{"formula": "Ga4Na9", "sg": "Cmcm", "case": "+1% (001) biaxial strain", "xc": "PBEsol", "volume per atom [Å^3/atom]": 26.3}
{"formula": "MoSSe", "sg": "P-6m2", "case": "-0.8% [1-100] uniaxial strain", "xc": "GFN1-xTB (tight binding)", "remark": "doubtful: it relaxed to a cell whose proportions differ from the given one's by over 8%", "volume per atom [Å^3/atom]": 18.9}
{"formula": "Cl3Ni3P3Te", "sg": "R3", "case": "-0.8% [0001] uniaxial strain", "xc": "PBE+D3(BJ)", "mean transverse strain ε_trans [%]": 0.196}
{"formula": "TiGe3O8", "sg": "C2/m", "xc": "PBE", "volume per atom [Å^3/atom]": 10.0}
{"formula": "Cs2AgAlH6", "sg": "Fm-3m", "xc": "SevenNet-l3i5 (machine-learned potential)", "remark": "doubtful: the cell is unstable against strain in DFT", "stiffness matrix element C11 [GPa]": 0.05, "stiffness matrix element C12 [GPa]": 45.12, "stiffness matrix element C44 [GPa]": 21.56}
{"formula": "GeSiO4", "sg": "P63", "xc": "HSE06", "calculated E_g^dir [eV]": 6.377}
{"formula": "B4CoCrNi2", "sg": "Pm", "case": "-0.75% (001) biaxial strain", "xc": "PBE", "electronic density of states near the Fermi level (within about 0.2 eV) [states/eV per atom]": 0.539, "strain-induced change in total energy [meV per atom]": 1.181, "avg. in-plane stress (+ = tension) [GPa]": -2.808}
{"formula": "CdHg2SeTe2", "sg": "P3m1", "xc": "Stillinger-Weber (force field)", "stiffness matrix element C44 [GPa]": 16.24, "ν_H": 0.324, "longitudinal sound velocity v_l (polycrystalline) [km/s]": 3.071, "transverse sound velocity v_t of the polycrystalline aggregate [km/s]": 1.566, "θ_D from the mean sound velocity [K]": 165.1}
{"formula": "Hg2S3SeZn2", "sg": "P3m1", "xc": "RPBE", "remark": "doubtful", "stiffness matrix element C44 [GPa]": 14.77, "ν_H": 0.364, "longitudinal sound velocity v_l (polycrystalline) [km/s]": 3.504, "transverse sound velocity v_t of the polycrystalline aggregate [km/s]": 1.618, "θ_D from the mean sound velocity [K]": 184.1}
{"formula": "Al8MoTi3", "sg": "Imm2", "case": "+3% (001) biaxial strain", "xc": "PBEsol", "volume per atom [Å^3/atom]": 15.9}
{"formula": "nitratine (sodium nitrate)", "sg": "R-3c", "case": "-0.75% (0001) biaxial strain", "xc": "HSE06@PBE", "calculated energy band gap [eV]": 5.19}
{"formula": "BiGaGeS4", "sg": "I-4m2", "case": "at a pressure of 1 GPa", "xc": "vdW-DF-cx", "electronic density of states near the Fermi level (within about 0.2 eV) [states/eV per atom]": 0.113}
{"formula": "Hf6CN3", "sg": "Pm", "xc": "RPBE", "remark": "doubtful: it includes the strain energy of another functional's geometry", "formation energy per atom [eV atom⁻¹]": -1.16}
{"formula": "GeNi2Pd2Si", "sg": "P-6", "case": "[0001], [1-100] shear strain component = +5.4%", "xc": "PBE", "average nearest-neighbor distance ⟨d_NN⟩ [Å]": 2.387, "min. Ge–1NN distance [Å]": 2.386, "first-shell Ge bond distance (max.) [Å]": 2.755}
{"formula": "MnPt", "sg": "P4/mmm", "xc": "CHGNet 0.3.0 (machine-learned potential)", "remark": "not the ground state; doubtful: it relaxed to a cell whose proportions differ from the given one's by over 8%; without LO-TO splitting", "highest phonon wavenumber at q = 0 (without LO–TO splitting) [cm-1]": 134}
{"formula": "Cu2InKO4", "sg": "Amm2", "xc": "PBE+D3", "electronic density of states near the Fermi level (within about 0.2 eV) [states/eV per atom]": 0.321}
{"formula": "In4O8Si", "sg": "C2/m", "case": "at a pressure of 1.5 GPa", "xc": "r2SCAN", "effective mass of electrons [m₀]": 0.25}
{"formula": "Sr2ZrRuO6", "sg": "P4/mmm", "xc": "SevenNet-l3i5 (machine-learned potential)", "frequency of the lowest Γ-point optical mode (negative values denote imaginary frequencies) [cm-1]": -133.6}
{"formula": "HfO4Se", "sg": "P2/m", "case": "at a pressure of 7.5 GPa", "xc": "PBEsol", "unit cell dimension a [Å]": 4.721, "length of lattice vector b [Å]": 3.158, "unit-cell parameter c [Å]": 4.696, "calculated density [g/cm³]": 7.625, "average nearest-neighbor distance ⟨d_NN⟩ [Å]": 2.014, "average Hf-site bond length (6 nearest neighbors) [Å]": 2.061}
{"formula": "Li2Sc", "sg": "I4/mmm", "case": "in the ScAg2 lattice", "xc": "PET-OMat-S (machine-learned potential)", "frequency of the lowest Γ-point optical mode (negative values denote imaginary frequencies) [cm-1]": 266.2}
{"formula": "N5W4Zr", "sg": "I4/m", "case": "in the ZrTi4N5 lattice", "xc": "r2SCAN", "average nearest-neighbor distance ⟨d_NN⟩ [Å]": 2.073, "average W-site bond length (6 nearest neighbors) [Å]": 2.190}
{"formula": "GeSi4C4Sn", "sg": "P3m1", "case": "+1.5% biaxial strain in the (0001) plane", "xc": "LDA", "remark": "doubtful", "electronic density of states near the Fermi level (within about 0.2 eV) [states/eV per atom]": 0.206}
{"formula": "PbSeTeZn", "sg": "Fmmm", "case": "at a pressure of 6 GPa", "xc": "LDA", "electronic density of states near the Fermi level (within about 0.2 eV) [states/eV per atom]": 0.451}
{"formula": "potassium hexafluorohafnate (K2HfF6)", "sg": "C2/c", "case": "+2% (001) biaxial strain", "xc": "HSE06@PBE", "calculated energy band gap [eV]": 9.40}